Relaxed structures from a DFT study of interstitial H near the interface of SiO2 on the polar faces of 4H-SiC (model 3)

They can include metastable forms and reference structures, such as a clean host or a free molecule. Learned potentials proposed many of the starting structures, and made any amorphous part.

A periodic cell (C91H9O62Si119, charge -1), relaxed in r2SCAN:
281
Lattice="11.0972 0 0 -0.4268 11.089 0 -0.2774 0.1456 26.3739" pbc="T T T"
C 8.02 0.759 0.63
C 4.133 4.473 0.629
C 3.299 7.444 0.595
C 0.047 0.057 0.717
C 10.144 2.997 0.721
C 7.145 3.744 0.686
C 5.511 9.622 0.708
C 5.034 1.514 0.764
C 1.996 2.17 0.779
C 1.171 5.201 0.75
C 9.319 5.954 0.786
C 6.338 6.696 0.764
C 0.365 8.167 0.791
C 8.535 8.961 0.847
C 2.502 10.391 0.868
Si 9.777 1.241 1.246
Si 6.741 2.005 1.325
Si 3.731 2.733 1.279
Si 0.749 3.471 1.335
Si 8.868 4.229 1.312
Si 5.863 4.968 1.307
Si 2.879 5.721 1.279
Si 8.054 7.189 1.35
Si 5.028 7.922 1.305
Si 2.076 8.706 1.327
Si 4.167 10.859 1.325
Si -0.078 6.455 1.359
Si 10.26 9.447 1.39
Si 7.18 10.158 1.36
Si 1.708 0.466 1.53
C 9.738 1.262 3.184
C 6.752 2.009 3.213
C 3.74 2.752 3.197
C 0.761 3.486 3.231
C 8.872 4.226 3.212
C 5.875 4.968 3.201
C 2.899 5.713 3.191
C -0.08 6.448 3.249
C 8.035 7.202 3.237
C 5.026 7.924 3.206
C 7.188 10.15 3.241
C 2.061 8.643 3.256
C 10.204 9.42 3.28
C 4.218 10.883 3.251
C 1.633 0.526 3.366
Si 8.461 2.498 3.832
Si 5.454 3.242 3.826
Si 2.471 3.987 3.834
Si 7.594 5.463 3.835
Si 4.597 6.203 3.833
Si 6.739 8.42 3.845
Si 6.327 0.285 3.865
Si 3.356 1.024 3.88
Si 0.338 1.764 3.874
Si 10.583 4.726 3.852
Si 1.629 6.94 3.864
Si 9.748 7.691 3.869
Si 3.757 9.161 3.859
Si 0.8 9.878 3.924
Si 8.902 10.638 3.86
C 8.454 2.505 5.738
C 5.459 3.246 5.73
C 2.473 3.991 5.741
C 7.591 5.466 5.737
C 4.6 6.205 5.736
C 6.736 8.42 5.746
C 6.326 0.287 5.761
C 3.34 1.035 5.777
C 0.335 1.775 5.773
C 10.585 4.731 5.754
C 1.624 6.94 5.768
C 9.735 7.687 5.768
C 3.755 9.161 5.765
C 0.779 9.892 5.813
C 8.885 10.639 5.762
Si 1.623 0.543 6.395
Si 9.73 1.275 6.375
Si 6.742 2.014 6.354
Si 3.752 2.762 6.367
Si 0.768 3.501 6.377
Si 8.878 4.235 6.355
Si 5.879 4.975 6.35
Si 2.897 5.712 6.375
Si -0.082 6.456 6.384
Si 8.022 7.193 6.363
Si 5.027 7.927 6.37
Si 2.054 8.661 6.404
Si 10.162 9.408 6.402
Si 7.175 10.141 6.372
Si 4.186 10.885 6.379
C 6.732 2.016 8.241
C 8.88 4.243 8.243
C 5.872 4.981 8.242
C 1.612 0.549 8.299
C 9.726 1.275 8.259
C 3.743 2.768 8.255
C 0.768 3.507 8.275
C 2.891 5.719 8.272
C -0.083 6.469 8.282
C 8.023 7.197 8.255
C 5.02 7.927 8.265
C 2.043 8.669 8.301
C 10.155 9.414 8.303
C 7.169 10.134 8.265
C 4.172 10.887 8.269
Si 7.164 3.75 8.839
Si 10.997 0.052 8.928
Si 8.018 0.777 8.863
Si 5.012 1.532 8.872
Si 2.047 2.278 8.916
Si 10.154 2.998 8.874
Si 4.16 4.484 8.889
Si 1.187 5.234 8.91
Si 9.307 5.975 8.882
Si 6.317 6.708 8.87
Si 3.314 7.435 8.921
Si 0.337 8.192 8.943
Si 8.453 8.91 8.919
Si 5.453 9.653 8.883
Si 2.464 10.398 8.913
C 8.005 0.77 10.739
C 7.163 3.756 10.706
C -0.113 0.064 10.845
C 4.996 1.536 10.76
C 2.046 2.289 10.831
C 10.149 2.993 10.759
C 4.147 4.49 10.787
C 1.176 5.242 10.815
C 9.319 5.983 10.772
C 6.319 6.715 10.753
C 3.3 7.434 10.836
C 8.457 8.904 10.839
C 5.444 9.651 10.772
C 2.454 10.407 10.812
C 0.337 8.21 10.87
Si 6.723 2.023 11.285
Si 8.881 4.247 11.314
Si 5.875 4.986 11.312
Si 1.606 0.561 11.441
Si 9.668 1.293 11.428
Si 0.74 3.517 11.414
Si 8.024 7.159 11.441
Si 5.024 7.922 11.391
Si 7.156 10.138 11.388
Si 4.169 10.892 11.388
Si 3.761 2.78 11.469
Si 2.87 5.705 11.475
Si -0.087 6.48 11.466
Si 2.049 8.7 11.492
Si 10.148 9.438 11.517
C 6.713 2.006 13.098
C 8.901 4.261 13.139
C 5.851 4.996 13.131
C 1.6 0.598 13.328
C 0.705 3.529 13.297
C 5.024 7.894 13.266
C 7.136 10.118 13.265
C 4.181 10.891 13.271
C 9.61 1.308 13.356
C 2.857 5.689 13.439
C -0.068 6.496 13.39
C 8.023 7.118 13.373
C 2.075 8.733 13.431
C 3.788 2.79 13.457
C 10.147 9.469 13.487
Si 6.312 0.339 13.762
Si 0.234 1.807 13.847
Si 3.355 1.032 13.922
Si 8.28 2.661 13.865
Si 5.643 3.308 13.896
Si 10.507 4.769 13.893
Si 7.531 5.273 13.889
Si 4.624 6.155 13.857
Si 6.735 8.362 13.85
Si 2.384 3.927 14.045
Si 1.642 7.01 14.038
Si 9.71 7.692 14.023
Si 3.848 9.172 13.963
Si 8.77 10.674 14.004
Si 0.797 10.003 14.069
C 7.158 3.737 15.116
O 6.403 0.547 15.38
O 3.412 0.846 15.547
O 0.076 1.892 15.46
O 10.194 4.839 15.525
O 4.828 5.978 15.471
H 9.698 7.659 15.507
O 6.694 8.27 15.479
O 4.213 9.16 15.599
O 8.435 10.709 15.64
O 2.043 3.658 15.683
O 1.748 7.228 15.677
O 0.989 10.257 15.717
H 7.161 3.732 16.202
Si 7.076 11.129 16.445
Si 1.001 2.672 16.525
Si 5.536 8.767 16.498
Si 2.376 0.18 16.596
Si 10.489 4.904 17.113
Si 4.67 6.08 17.062
Si 1.829 6.794 17.234
O 1.689 1.466 17.334
O 6.287 9.971 17.287
O 7.832 1.27 17.418
O -0.002 3.457 17.523
O 0.552 5.911 17.504
O 3.139 5.905 17.488
O 5.185 7.557 17.513
O 5.453 4.874 17.762
O 2.679 10.533 17.819
O 9.294 5.509 18.031
O 1.799 7.881 18.429
Si 7.522 1.734 18.913
O 6.95 3.238 18.998
Si 5.636 4.155 19.193
Si 2.521 10.571 19.433
Si 9.586 6.288 19.458
O 10.49 7.655 19.456
O 6.45 0.734 19.625
O 4.37 3.24 19.621
O 8.938 1.712 19.692
Si 0.894 8.225 19.747
O 1.118 9.84 19.858
O 2.946 1.002 20.009
O 8.129 6.705 19.998
O 3.799 9.714 19.953
O 5.888 5.305 20.294
O 10.366 5.187 20.367
O 5.861 7.971 20.459
Si 3.724 2.231 20.732
Si 6.705 6.624 20.753
Si 4.772 9.023 21.046
Si 6.199 0.707 21.245
O 1.387 7.617 21.177
Si 8.977 1.735 21.301
O 4.893 1.565 21.627
O 2.783 3.079 21.726
O 5.6 10.256 21.731
O 9.826 0.478 21.827
O 9.571 3.116 21.835
Si 10.322 4.536 21.846
O 7.458 1.521 21.85
O 3.831 8.183 22.046
O 2.884 5.71 22.061
O 6.983 6.458 22.338
Si 2.515 7.277 22.3
O 0.671 4.364 22.51
Si 2.279 4.318 22.634
O 9.461 5.54 22.745
O 9.197 9.453 23.344
Si 8.1 6.03 23.418
Si 9.302 11.073 23.357
O 2.076 7.501 23.872
O 8.345 0.267 24.117
O 10.79 0.868 24.164
O 2.693 4.204 24.205
O 8.493 7.261 24.344
Si 8.16 8.814 24.441
O 7.582 4.961 24.469
O 6.54 8.944 24.479
O 7.337 2.465 24.662
O 5.221 3.919 24.661
O 3.973 9.028 24.694
O 5.931 0.222 24.812
O 4.162 6.325 24.77
O 1.129 10.444 24.768
Si 3.923 4.748 25.137
Si 3.221 7.636 25.074
Si 7.361 0.951 25.167
Si 6.738 3.836 25.218
Si 5.312 9.748 25.227
Si 0.653 0.537 25.425
H 1.837 10.294 25.449
O 1.472 1.962 25.74
O 8.689 9.357 25.851
H 4.715 1.628 26.044
H 9.899 3.178 25.996
H 0.851 5.345 26.024
H 6.087 6.846 26.042
H 9.064 6.127 26.07
H 0.076 8.347 26.068

A periodic cell (C91H9O62Si119, charge +1), relaxed in r2SCAN:
281
Lattice="11.0972 0 0 -0.4268 11.089 0 -0.2774 0.1456 26.3739" pbc="T T T"
C 4.129 4.502 0.589
C 3.261 7.479 0.585
C 0.048 0.035 0.714
C 8.029 0.787 0.669
C 5.032 1.527 0.69
C 1.964 2.177 0.725
C 10.129 3.008 0.707
C 7.137 3.766 0.669
C 1.153 5.216 0.726
C 6.311 6.709 0.745
C 5.497 9.647 0.675
C 9.296 5.966 0.777
C 0.327 8.168 0.767
C 8.488 8.983 0.804
C 2.434 10.401 0.825
Si 3.717 2.755 1.224
Si 9.774 1.262 1.26
Si 6.741 2.034 1.31
Si 0.724 3.492 1.316
Si 8.852 4.241 1.314
Si 5.855 4.981 1.302
Si 2.859 5.721 1.268
Si 8.027 7.2 1.337
Si 5.016 7.931 1.301
Si 4.196 10.9 1.305
Si -0.108 6.449 1.357
Si 2.013 8.652 1.374
Si 10.217 9.436 1.385
Si 7.176 10.189 1.381
Si 1.624 0.544 1.594
C 3.722 2.76 3.149
C 9.733 1.27 3.18
C 6.727 2.021 3.191
C 0.749 3.492 3.208
C 8.856 4.234 3.203
C 5.859 4.979 3.184
C 2.883 5.727 3.167
C -0.098 6.456 3.236
C 8.014 7.214 3.217
C 5.005 7.939 3.185
C 2.036 8.665 3.245
C 7.158 10.163 3.238
C 4.168 10.888 3.196
C 10.17 9.42 3.259
C 1.617 0.535 3.381
Si 8.442 2.507 3.83
Si 5.437 3.255 3.816
Si 2.456 3.996 3.822
Si 7.578 5.471 3.833
Si 4.583 6.21 3.829
Si 6.723 8.428 3.847
Si 6.302 0.302 3.853
Si 3.341 1.05 3.88
Si 0.313 1.789 3.894
Si 10.566 4.731 3.852
Si 1.607 6.939 3.866
Si 9.724 7.691 3.872
Si 3.74 9.166 3.859
Si 0.76 9.883 3.934
Si 8.879 10.65 3.867
C 6.3 0.293 5.737
C 8.439 2.508 5.724
C 5.442 3.254 5.711
C 2.462 3.998 5.721
C 10.574 4.736 5.742
C 7.579 5.472 5.724
C 4.587 6.215 5.72
C 6.72 8.425 5.734
C 3.739 9.171 5.747
C 3.327 1.044 5.76
C 0.322 1.783 5.77
C 1.611 6.949 5.752
C 9.72 7.692 5.758
C 0.759 9.899 5.803
C 8.869 10.644 5.753
Si 5.867 4.982 6.348
Si 1.61 0.55 6.402
Si 9.714 1.282 6.38
Si 6.725 2.022 6.35
Si 3.741 2.772 6.367
Si 0.758 3.51 6.381
Si 8.865 4.24 6.354
Si 2.887 5.719 6.373
Si -0.096 6.462 6.386
Si 8.008 7.197 6.367
Si 5.014 7.934 6.371
Si 2.039 8.667 6.407
Si 10.143 9.412 6.41
Si 7.156 10.146 6.37
Si 4.17 10.893 6.383
C 6.722 2.018 8.228
C 3.734 2.771 8.245
C 8.872 4.246 8.232
C 5.863 4.984 8.23
C 8.014 7.201 8.246
C 1.606 0.552 8.291
C 9.718 1.278 8.252
C 0.762 3.511 8.267
C 2.883 5.722 8.26
C -0.09 6.473 8.272
C 5.01 7.932 8.255
C 2.035 8.674 8.292
C 10.145 9.418 8.296
C 7.158 10.139 8.253
C 4.162 10.89 8.26
Si 7.156 3.752 8.837
Si 10.99 0.056 8.931
Si 8.009 0.781 8.864
Si 5.004 1.535 8.873
Si 2.041 2.281 8.919
Si 10.147 3.002 8.875
Si 4.153 4.488 8.888
Si 1.18 5.237 8.912
Si 9.299 5.978 8.882
Si 6.308 6.711 8.87
Si 3.307 7.437 8.923
Si 0.329 8.194 8.946
Si 8.444 8.914 8.922
Si 5.445 9.656 8.886
Si 2.458 10.401 8.919
C 8.002 0.77 10.734
C 7.16 3.755 10.698
C 6.316 6.715 10.745
C -0.114 0.065 10.84
C 4.994 1.535 10.755
C 2.044 2.289 10.826
C 10.147 2.993 10.753
C 4.145 4.49 10.78
C 1.174 5.242 10.809
C 9.316 5.983 10.765
C 3.298 7.434 10.83
C 8.454 8.906 10.833
C 5.442 9.651 10.768
C 2.454 10.407 10.811
C 0.335 8.21 10.864
Si 6.721 2.022 11.288
Si 8.879 4.247 11.314
Si 5.873 4.986 11.312
Si 1.605 0.56 11.444
Si 9.666 1.293 11.431
Si 0.738 3.516 11.415
Si 8.022 7.16 11.44
Si 5.022 7.92 11.394
Si 7.153 10.139 11.393
Si 4.171 10.892 11.397
Si 3.759 2.78 11.471
Si 2.87 5.703 11.476
Si -0.088 6.479 11.466
Si 2.049 8.698 11.496
Si 10.149 9.438 11.519
C 6.715 2.003 13.098
C 8.904 4.26 13.136
C 5.855 4.993 13.127
C 1.606 0.594 13.327
C 0.708 3.524 13.295
C 5.027 7.889 13.267
C 7.14 10.116 13.267
C 4.191 10.889 13.281
C 9.613 1.304 13.356
C 2.862 5.683 13.434
C -0.064 6.492 13.385
C 8.027 7.116 13.367
C 2.08 8.728 13.432
C 3.791 2.788 13.451
C 10.155 9.465 13.482
Si 6.324 0.34 13.781
Si 0.239 1.801 13.848
Si 6.739 8.358 13.85
Si 3.361 1.031 13.924
Si 8.283 2.659 13.865
Si 5.647 3.307 13.896
Si 10.512 4.765 13.891
Si 7.535 5.272 13.887
Si 4.629 6.147 13.863
Si 2.387 3.922 14.046
Si 1.648 7.001 14.037
Si 9.715 7.689 14.021
Si 3.854 9.167 13.97
Si 8.779 10.666 14.004
Si 0.807 9.999 14.074
C 7.164 3.735 15.114
O 6.453 0.564 15.399
O 3.425 0.852 15.549
O 0.091 1.875 15.462
O 10.207 4.837 15.523
O 4.837 5.955 15.477
H 9.702 7.655 15.504
O 6.701 8.256 15.476
O 4.222 9.149 15.605
O 8.461 10.679 15.64
O 2.048 3.649 15.682
O 1.765 7.198 15.677
O 1.016 10.249 15.723
H 7.169 3.729 16.2
Si 1.012 2.658 16.528
Si 5.546 8.749 16.501
Si 7.114 11.104 16.462
Si 2.399 0.177 16.601
Si 10.505 4.891 17.109
Si 4.697 6.054 17.072
Si 1.853 6.763 17.232
O 1.705 1.456 17.346
O 6.297 9.955 17.289
O 7.929 1.192 17.484
O 0.002 3.44 17.523
O 0.571 5.891 17.519
O 3.166 5.881 17.505
O 5.207 7.536 17.518
O 5.498 4.856 17.78
O 2.724 10.542 17.825
O 9.308 5.494 18.032
O 1.818 7.867 18.42
Si 7.615 1.679 18.967
O 7.03 3.183 19.004
Si 5.712 4.099 19.185
Si 9.61 6.272 19.448
O 10.497 7.65 19.448
Si 2.573 10.539 19.434
O 4.458 3.167 19.616
O 6.55 0.689 19.708
Si 0.899 8.228 19.713
O 9.001 1.657 19.811
O 1.149 9.837 19.85
O 3.822 9.62 19.945
O 8.161 6.683 20.025
O 3.057 0.939 20.09
O 5.952 5.22 20.325
O 10.4 5.173 20.364
O 5.855 7.868 20.559
Si 3.847 2.188 20.76
Si 6.751 6.541 20.788
Si 4.774 8.958 21.066
O 1.365 7.633 21.171
Si 6.287 0.624 21.314
Si 9.056 1.72 21.416
O 5.028 1.563 21.683
O 2.927 3.069 21.758
Si 10.36 4.526 21.839
O 5.581 10.183 21.779
O 9.437 3.204 21.898
O 10.12 0.661 22.02
O 7.607 1.258 22.012
O 2.836 5.729 22.106
O 3.803 8.198 22.123
Si 2.474 7.296 22.289
O 7.078 6.335 22.369
O 0.711 4.202 22.458
Si 2.314 4.28 22.618
O 9.659 5.625 22.785
O 8.637 9.652 23.246
Si 8.243 5.99 23.421
Si 9.468 11.038 23.44
O 1.993 7.601 23.873
O -0.149 10.941 24.112
O 2.729 4.222 24.206
O 8.543 7.291 24.319
Si 7.933 8.749 24.392
O 9.039 0.834 24.481
O 7.829 4.878 24.49
O 6.295 8.633 24.466
O 5.315 4.184 24.59
O 7.13 2.431 24.662
O 4.107 6.446 24.747
O 3.778 9.273 24.745
O 5.935 11.142 24.666
H 2.983 9.921 25.013
Si 3.944 4.837 25.102
Si 3.097 7.654 25.084
Si 7.601 1.008 25.198
Si 6.782 3.887 25.193
Si 5.375 9.741 25.224
Si 0.818 0.373 25.533
O 1.391 1.93 25.671
O 1.821 10.539 25.725
O 8.396 9.457 25.763
H 4.768 1.657 25.966
H 9.88 3.183 25.982
H 0.825 5.355 26.001
H 6.058 6.848 26.024
H 0.042 8.314 26.042
H 9.051 6.125 26.062

A periodic cell (C91H9O62Si119, net moment 1 μB), relaxed in r2SCAN:
281
Lattice="11.0972 0 0 -0.4268 11.089 0 -0.2774 0.1456 26.3739" pbc="T T T"
C 4.119 4.501 0.596
C 3.27 7.489 0.579
C 0.034 0.057 0.738
C 8.028 0.793 0.661
C 5.025 1.53 0.688
C 1.955 2.188 0.742
C 10.126 3.017 0.718
C 7.131 3.769 0.667
C 1.15 5.225 0.733
C 6.308 6.713 0.748
C 5.505 9.65 0.666
C 9.294 5.971 0.782
C 0.329 8.177 0.78
C 8.506 8.988 0.81
C 2.412 10.414 0.831
Si 3.712 2.756 1.224
Si 9.768 1.268 1.264
Si 6.734 2.032 1.299
Si 0.722 3.502 1.325
Si 8.845 4.247 1.311
Si 5.846 4.986 1.294
Si 2.862 5.744 1.255
Si 8.025 7.208 1.332
Si 5.008 7.945 1.29
Si 4.186 10.889 1.271
Si -0.109 6.46 1.357
Si 2.025 8.662 1.364
Si 10.226 9.45 1.396
Si 7.17 10.189 1.359
Si 1.621 0.548 1.61
C 9.726 1.279 3.19
C 6.724 2.025 3.189
C 3.719 2.764 3.155
C 0.743 3.502 3.219
C 8.851 4.24 3.206
C 5.856 4.984 3.185
C 2.881 5.733 3.168
C -0.101 6.462 3.241
C 8.013 7.22 3.219
C 5.006 7.944 3.188
C 7.162 10.166 3.231
C 4.166 10.891 3.188
C 2.036 8.669 3.251
C 10.174 9.429 3.274
C 1.611 0.546 3.4
Si 6.298 0.301 3.839
Si 8.436 2.512 3.828
Si 5.434 3.259 3.81
Si 2.455 4.004 3.818
Si 7.573 5.478 3.828
Si 4.58 6.218 3.822
Si 6.72 8.435 3.839
Si 3.341 1.051 3.876
Si 0.308 1.796 3.897
Si 10.562 4.739 3.851
Si 1.607 6.947 3.862
Si 9.723 7.699 3.87
Si 3.74 9.172 3.852
Si 0.764 9.889 3.936
Si 8.876 10.655 3.864
C 6.299 0.296 5.734
C 8.435 2.514 5.728
C 5.44 3.258 5.712
C 2.46 4.002 5.725
C 10.57 4.741 5.747
C 7.575 5.478 5.726
C 4.584 6.219 5.721
C 6.719 8.43 5.735
C 3.738 9.175 5.749
C 3.327 1.047 5.764
C 0.318 1.79 5.778
C 1.609 6.953 5.756
C 9.717 7.697 5.762
C 0.759 9.903 5.811
C 8.867 10.649 5.757
Si 6.721 2.024 6.345
Si 5.864 4.986 6.343
Si 1.609 0.555 6.399
Si 9.711 1.287 6.378
Si 3.739 2.776 6.363
Si 0.755 3.516 6.379
Si 8.861 4.245 6.351
Si 2.885 5.723 6.37
Si -0.098 6.467 6.383
Si 8.005 7.202 6.363
Si 5.012 7.938 6.366
Si 2.039 8.671 6.404
Si 10.141 9.417 6.407
Si 7.154 10.151 6.365
Si 4.17 10.896 6.378
C 6.719 2.02 8.228
C 3.732 2.774 8.246
C 8.87 4.25 8.234
C 5.861 4.987 8.231
C 8.012 7.204 8.248
C 1.604 0.556 8.294
C 9.714 1.282 8.255
C 0.76 3.515 8.27
C 2.881 5.725 8.262
C -0.092 6.476 8.275
C 5.008 7.935 8.256
C 2.034 8.676 8.295
C 10.143 9.421 8.299
C 7.155 10.142 8.254
C 4.161 10.893 8.261
Si 7.154 3.755 8.834
Si 10.987 0.059 8.929
Si 8.006 0.784 8.861
Si 5.002 1.538 8.87
Si 2.039 2.284 8.916
Si 10.145 3.005 8.873
Si 4.151 4.491 8.886
Si 1.179 5.241 8.911
Si 9.297 5.981 8.88
Si 6.306 6.713 8.867
Si 3.305 7.44 8.92
Si 0.327 8.197 8.944
Si 8.441 8.917 8.918
Si 5.443 9.659 8.883
Si 2.456 10.404 8.915
C 8 0.772 10.734
C 7.158 3.757 10.698
C 6.314 6.717 10.746
C 10.98 0.067 10.841
C 4.992 1.537 10.755
C 2.042 2.291 10.826
C 10.145 2.995 10.754
C 4.143 4.492 10.78
C 1.173 5.244 10.812
C 9.314 5.985 10.766
C 3.296 7.435 10.832
C 8.452 8.907 10.834
C 5.44 9.652 10.769
C 2.452 10.409 10.81
C 0.333 8.212 10.866
Si 6.719 2.024 11.285
Si 8.877 4.249 11.312
Si 5.872 4.987 11.309
Si 1.603 0.562 11.441
Si 9.664 1.295 11.428
Si 0.736 3.518 11.414
Si 8.02 7.161 11.438
Si 5.02 7.921 11.393
Si 7.151 10.14 11.389
Si 4.168 10.894 11.392
Si 3.758 2.782 11.468
Si 2.869 5.705 11.476
Si -0.089 6.481 11.466
Si 2.047 8.7 11.493
Si 10.146 9.44 11.517
C 6.713 2.004 13.096
C 8.903 4.26 13.135
C 5.854 4.993 13.126
C 1.604 0.595 13.325
C 0.706 3.524 13.295
C 5.025 7.888 13.268
C 7.137 10.116 13.265
C 4.187 10.889 13.276
C 9.61 1.305 13.354
C 3.789 2.788 13.45
C 2.863 5.683 13.438
C -0.065 6.493 13.387
C 8.025 7.117 13.367
C 2.078 8.728 13.431
C 10.152 9.467 13.483
Si 6.32 0.34 13.775
Si 0.237 1.801 13.846
Si 6.737 8.359 13.849
Si 3.358 1.031 13.92
Si 8.281 2.66 13.863
Si 5.645 3.307 13.894
Si 10.51 4.765 13.89
Si 7.534 5.272 13.886
Si 4.63 6.146 13.867
Si 2.386 3.921 14.045
Si 1.648 7.002 14.039
Si 9.713 7.69 14.021
Si 3.852 9.168 13.967
Si 8.775 10.668 14.003
Si 0.804 9.999 14.072
C 7.161 3.735 15.114
O 6.438 0.56 15.392
O 3.422 0.852 15.544
O 0.089 1.871 15.46
O 10.207 4.831 15.522
O 4.852 5.946 15.48
H 9.699 7.656 15.504
O 6.699 8.26 15.476
O 4.22 9.151 15.601
O 8.452 10.686 15.638
O 2.048 3.643 15.68
O 1.773 7.202 15.677
O 1.014 10.249 15.719
H 7.167 3.729 16.199
Si 1.012 2.651 16.527
Si 5.542 8.752 16.5
Si 7.102 11.109 16.457
Si 2.401 0.172 16.599
Si 10.51 4.885 17.108
Si 4.707 6.05 17.077
Si 1.863 6.758 17.231
O 1.704 1.45 17.343
O 6.292 9.958 17.286
O 7.901 1.21 17.466
O 0.002 3.433 17.52
O 0.584 5.879 17.505
O 3.173 5.867 17.493
O 5.201 7.539 17.513
O 5.515 4.868 17.802
O 2.732 10.534 17.813
O 9.318 5.492 18.029
O 1.833 7.857 18.417
Si 7.6 1.669 18.964
O 7.04 3.183 19.019
Si 5.727 4.108 19.211
Si 9.631 6.27 19.448
O 10.513 7.649 19.425
Si 2.587 10.534 19.427
O 4.468 3.18 19.631
O 6.529 0.681 19.692
Si 0.915 8.223 19.715
O 8.997 1.606 19.782
O 1.159 9.836 19.831
O 3.836 9.615 19.922
O 8.184 6.678 20.019
O 3.074 0.943 20.056
O 5.982 5.225 20.349
O 10.428 5.172 20.355
O 5.891 7.881 20.505
Si 3.85 2.183 20.763
Si 6.776 6.561 20.791
Si 4.782 8.935 21.043
O 1.365 7.63 21.166
Si 6.28 0.602 21.305
Si 9.055 1.691 21.389
O 5.032 1.552 21.677
O 2.919 3.047 21.755
O 9.409 3.19 21.829
Si 10.356 4.494 21.82
O 5.58 10.162 21.761
O 10.133 0.662 22.001
O 7.608 1.231 21.986
O 3.829 8.112 22.046
O 2.787 5.695 22.09
Si 2.472 7.274 22.294
O 0.69 4.134 22.45
O 7.106 6.399 22.373
Si 2.292 4.25 22.626
H 2.414 10.66 22.71
O 9.644 5.569 22.772
O 8.737 9.64 23.249
Si 8.257 6.004 23.428
Si 9.501 11.059 23.439
O 2.015 7.601 23.854
O -0.128 11.017 24.11
O 2.705 4.189 24.208
O 8.67 7.283 24.308
Si 8.058 8.745 24.416
O 9.031 0.836 24.46
O 7.771 4.915 24.49
O 6.451 8.621 24.516
O 5.28 4.137 24.6
O 7.142 2.434 24.655
O 4.077 6.41 24.75
O 3.96 9.116 24.678
O 5.96 11.108 24.657
Si 3.167 7.736 25.044
Si 3.916 4.826 25.102
Si 7.593 0.996 25.182
Si 6.758 3.882 25.188
Si 5.385 9.679 25.184
Si 0.821 0.394 25.556
O 1.361 1.969 25.694
O 8.54 9.445 25.784
O 1.745 10.55 25.779
H 4.755 1.658 25.963
H 9.882 3.186 25.993
H 0.819 5.365 26.008
H 6.05 6.858 26.027
H 9.052 6.131 26.067
H 0.051 8.334 26.056
